HISS gives interstitial O near the interface of Al2O3 on Ge(001) (0.1 Å into the amorphous Al2O3 from interface 2, the lower (001) face of Ge against Al2O3, bonded to 1 Al + 2 Ge at charge 0, bonded to 2 Ge at charge -2, Fermi level at the VBM of Ge, against O2 molecules) (remark: one site in one model; includes a wider rearrangement of the stack; its rebonding leaves an atom further out short of a bond; the defect moves or rebonds away from this site; not converged with the cell's size; not checked against measurements) a formation energy (charge -1) of 0.10 eV and a formation energy (charge -2) of 0.79 eV.
HSE06 gives In on Al's site near the interface of Al2O3 on As-terminated In0.5Ga0.5As(001) (0.4 Å into the amorphous Al2O3 from interface 1, the upper As-terminated (001) face of In0.5Ga0.5As against Al2O3, at a site bonded to 4 O, Fermi level at the VBM of In0.5Ga0.5As, against tetragonal In and fcc Al) (remark: one site in one model; includes a wider rearrangement of the stack; not converged with the cell's size; a hybrid's energy for a metal is a doubtful reference; not checked against measurements) a formation energy (charge -1) of 4.27 eV and a formation energy (charge -2) of 4.40 eV.
rev-vdW-DF2 gives adsorbed O atom on O-precovered Ir(211), precoverage 5.5 × 10¹⁴ cm⁻² (periodic surface cell of 1.09 square nanometres) (remark: this method missed its lab check on clean surfaces) a formation energy (against H2O(g) and H2(g)) of 0.93 eV and a change in adsorption energy from the clean surface (positive if weaker) of 1.13 eV.
r2SCAN+rVV10//rev-vdW-DF2 predicts that PF2* on Co/Si-terminated CoSi2(110) (remark: the same calculation in rev-vdW-DF2 missed its lab check) has a formation energy (against HF(g), PH3(g) and H2(g)) of -1.87 eV.